Computed values

Task: estimate the DFT-LDA result for monoclinic ScWN$_3$ in P2$_1$/m, monoclinic (remark: doubtful: it includes the strain energy of another functional's geometry).
Answer: formation energy per atom -1.31 eV per atom

Q: What does r²SCAN+D4 give for LaBrI2 in Cmcm (remark: doubtful: it includes the strain energy of another functional's geometry)?
A: The formation energy per atom is -2.20 eV per atom.